According to r2SCAN+rVV10, a surface O atom (bonded to Si, and to C of the adsorbate; 2.1 Å below the adsorbate-free surface's top heavy atom) beside reacted butanal (inserted into a surface Si-O bond) on amorphous SiO2 with a surface OH density of 4.1 nm⁻² (coverage 0.69 per nm²) (remark: one small patch, and a learned potential made the glass; the surface is metastable, as it has a lower form; other products may be lower) has a bonded O–Si distance of 1.63 Å and an O(surface)-C(adsorbate) bond distance of 1.41 Å.
At the HSE06 (partly with r2SCAN force constants) + T-matrix level, In on C's site in 4H-SiC (P63mc) (4H polytype, hexagonal (h) C site, charge -1) (remark: not checked against measurements; the defect's scattering is probably a little low; a weak resonance can come from the cell's size; from a small supercell, whose images affect the defect strongly) shows a ν_res for phonon scattering of 3.7 THz.
According to r2SCAN, polar orthorhombic (Pca21) ZrO2 with 6.25% Ce on the cation sites, the dopants filling adjacent cation planes in turn, normal to the b axis (stress-free, Zr30Ce2O64 cell, uniform polarization reversal with the polar and spacer layers swapping roles) (remark: not checked against measurements) has a polarisation switching barrier of 33.2 meV per formula unit, a ΔE(reversed − initial), same dopant site occupancy of -0.1 meV per formula unit and a half the switched polarization along c of 49.1 μC cm⁻².
At the CCSD(T)//PBE0-D3(BJ) level, the gas-phase reaction [BMe2(NH2)]2 → 2 BMe2(NH2) (remark: not checked against measurements) shows a dissociation enthalpy at 298 K of 49.4 kJ mol⁻¹.
According to r2SCAN+rVV10, Yb:HfO2 in the non-polar Pbcn phase, with Yb on 6.25% of cation sites and compensating V_O on 1.56% of O sites (stress-free, one quasi-random Hf30Yb2O63 cell) has an average Bader charge of Yb of 2.22 e, an average Bader charge of Hf of 2.73 e and an average Bader charge of O of -1.37 e.
At the PBE0-D3(BJ) level, gaseous LaCl3(PMe3) shows a La-Cl bond length (central atom to ligand) of 2.609 Å, a La-P bond length (central atom to ligand) of 2.980 Å, an IAO charge on the central La of 1.00 e and a Q_Bader of the central La of 2.03 e.
At the HSE06 + one-dimensional multiphonon theory level, the point defect Co_Ga in wurtzite GaN (P6_3mc, no. 186) (net spin 4 μB at charge 0 and 3 μB at charge -1) (remark: other routes probably dominate; depends on where the coupling is taken; such values missed their lab check badly, and real capture can be far faster) shows an electron capture cross-section σn at room temperature via direct multiphonon emission, defect charge q = 0 before capture of 1.7e-22 cm², an electron capture cross-section σn at 150 K via direct multiphonon emission, defect charge q = 0 before capture of 1.2e-22 cm², an electron capture cross-section σn at 450 K via direct multiphonon emission, defect charge q = 0 before capture of 4.2e-22 cm², a nonradiative electron capture coefficient at room temperature, direct multiphonon emission, for a center initially in charge state 0 of 4.4e-15 cm³/s and an Eσ for electron capture near 300 K, initial charge state q = 0 of 0.04 eV.
According to HSE06, the point defect Ni_Zn in wurtzite ZnO (in its lowest form at each charge) (remark: not checked against measurements) has a shift of the defect formation energy on -1.5% hydrostatic volume change, q = +1, Fermi level pinned at the valence band maximum of 3 meV, a shift of the defect formation energy on +1.5% hydrostatic volume change, q = +1, Fermi level pinned at the valence band maximum of -3 meV, a change in defect formation energy at -2% biaxial strain in the (001) plane for charge state +1, with the Fermi level at the VBM of 30 meV, a change in defect formation energy at +2% biaxial strain in the (001) plane for charge state +1, with the Fermi level at the VBM of -33 meV, an E_form(ε = -1%) − E_form(ε = 0), uniaxial σ ∥ [100], q = +1, EF = EV, lowest-energy orientation of 22 meV and an E_form(ε = +1%) − E_form(ε = 0), uniaxial σ ∥ [100], q = +1, EF = EV, lowest-energy orientation of 12 meV.
According to harmonic transition-state theory on optB88-vdW//rev-vdW-DF2, the reaction Mo(C2H5)F5* → MoF5* + C2H5* on Mo(110) (remark: the same calculation in rev-vdW-DF2 missed its lab check on barriers; only an estimate, as no saddle converged; a reactant or product has no intact minimum) has a log₁₀(k_−1/s⁻¹), reverse step, per site with θ = 1 for each reacting adsorbate, T = 300 °C of 2.0.
According to r2SCAN + T-matrix and Boltzmann transport, the point defect Al_In in zinc-blende InAs (neutral, 1e20 defects/cm³) (remark: this method missed its lab check; the host's gap nearly or wholly closes in this functional) has a lattice thermal conductivity at room temperature with defect scattering from the mass difference only of 19.4 W m-1 K-1 and a κL (300 K, defect IFC perturbation only) of 21.4 W m-1 K-1.
According to scalar-relativistic r2SCAN, an isolated pair of neutral Rh and Cs atoms (lowest electronic state found, positive if the Cs end is positive) has a dipole moment at a separation of 0.8 Å of 2.23 D, a dipole moment at a separation of 0.9 Å of -1.50 D, a dipole moment at a separation of 1 Å of 1.81 D, a dipole moment at a separation of 1.1 Å of 0.85 D, a dipole moment at a separation of 1.2 Å of -0.24 D and a dipole moment at a separation of 1.3 Å of -0.75 D.
At the RPBE//rev-vdW-DF2 level, the reaction Co(acac)2* → Co(CH3C(O)CHC(CH2)O)(acac)* + H* on Si-terminated CoSi2(111) (acac: acetylacetonate) (remark: the reactant is unbound in this method, so this means little) shows an Ea from the adsorbed reactant of 0.36 eV.